intermetallic TaNbW2 [Imm2]; HSE (remark: doubtful: it includes the strain energy of another functional's geometry); energy of formation -0.08 eV/atom
Al6GaSb3As4 [R3m]; GGA-PBEsol; energy of formation -0.24 eV/atom
Pt2AgAu [P2/m]; DFT-LDA; energy of formation -0.03 eV/atom
Ru2GeGa [P4/mmm]; GGA-PBEsol; energy of formation -0.33 eV/atom
intermetallic CdCu [P-6m2]; DFT-LDA; energy of formation 0.11 eV/atom
intermetallic FePtCu2 [P4mm]; PET-OMat-S (machine-learned potential); energy of formation -0.06 eV/atom
intermetallic Zr2NbNi2 [Immm]; optPBE-vdW; energy of formation -0.25 eV/atom
In2Al2As3Sb [Amm2]; PET-OMAD-S (machine-learned potential); energy of formation -0.23 eV/atom